Calculated properties

crystal, symmetry, case, theory, remark, result
SnZn2SiO6, "R3, #146", ε_biax = +1.2% in the (11-20) plane, DFT (PBEsol), -, energy relative to the unstrained structure 3.079 meV per atom; ⟨σ_∥⟩ (tension positive) 4.109 GPa
In2S3, Imm2, +2% uniaxial strain along [100], PBEsol+D3(BJ), -, "energy relative to the unstrained structure 1.583 meV per atom; σ (uniaxial, tension positive) 1.151 GPa"
Mg3BN3, P4/mmm, -1% biaxial strain in the (001) plane, PET-MAD-S 1.6 (machine-learned potential), -, energy relative to the unstrained structure 1.982 meV per atom; ⟨σ_∥⟩ (tension positive) -3.036 GPa
In4ZnCdO8, "R3m, #160", "(0001) in-plane biaxial strain of +1.6%, no out-of-plane cell relaxation", HSE06 hybrid DFT, doubtful: two programs disagree under PBEsol, energy relative to the unstrained structure 7.486 meV per atom
Sr4SbTe2Cl, "I4/mmm, #139", ε_biax = -1.2% in the (100) plane, DFT (PBEsol), -, energy relative to the unstrained structure 2.666 meV per atom; ⟨σ_∥⟩ (tension positive) -1.059 GPa
Al2MgSe4, "I-42m, #121", ε_biax = +3% in the (001) plane, DFT (PBEsol), -, energy relative to the unstrained structure 10.16 meV per atom; ⟨σ_∥⟩ (tension positive) 2.106 GPa
Sr3Sc2O6, I4/mmm, -1.2% biaxial strain in the (001) plane, r2SCAN+rVV10, -, energy relative to the unstrained structure 3.397 meV per atom; ⟨σ_∥⟩ (tension positive) -3.097 GPa
RbBeCl3, Cmc21, "+2.4% uniaxial strain along [001], other dimensions held", r2SCAN meta-GGA, -, "energy relative to the unstrained structure 1.837 meV per atom; σ (uniaxial, tension positive) 0.868 GPa"
hexagonal WSi2, P6222, "+1% uniaxial strain along [1-100], other dimensions held", r2SCAN+rVV10+SOC, -, "energy relative to the unstrained structure 1.887 meV per atom; σ (uniaxial, tension positive) 4.481 GPa"
Ni5Ti, "Cmmm, #65", [001] axis strained uniaxially by -1%, MEAM (force field), -, "energy relative to the unstrained structure 0.709 meV per atom; σ (uniaxial, tension positive) -1.962 GPa"
WSe3, Pm-3m, "+2.4% biaxial strain in the (001) plane, other dimensions held", r2SCAN+SOC, doubtful, energy relative to the unstrained structure 19.07 meV per atom
KClF6, "R-3, #148", [11-20] axis strained uniaxially by +1.5%, DFT-LDA, -, "energy relative to the unstrained structure 0.349 meV per atom; σ (uniaxial, tension positive) 0.551 GPa"
CsCl-type RhIn, Pm-3m, -1.6% biaxial strain in the (110) plane, PET-OMat-S (machine-learned potential), -, energy relative to the unstrained structure 6.542 meV per atom; ⟨σ_∥⟩ (tension positive) -4.043 GPa
AlTe, R-3m, +0.75% biaxial strain in the (0001) plane, r2SCAN+rVV10, -, energy relative to the unstrained structure 0.941 meV per atom; ⟨σ_∥⟩ (tension positive) 0.647 GPa
niobium pentoxide (Nb2O5), "C2/m, #12", "+3% uniaxial deformation along [001], cell otherwise fixed", MS-B86bl, doubtful: it relaxed to a cell whose proportions differ from the given one's by over 8%, "energy relative to the unstrained structure 1.196 meV per atom; σ (uniaxial, tension positive) 1.079 GPa"
AgNb8, "I4/mmm, #139", ε_biax = +0.5% in the (001) plane, PET-OMat-S (machine-learned potential), -, energy relative to the unstrained structure 0.553 meV per atom; ⟨σ_∥⟩ (tension positive) 0.959 GPa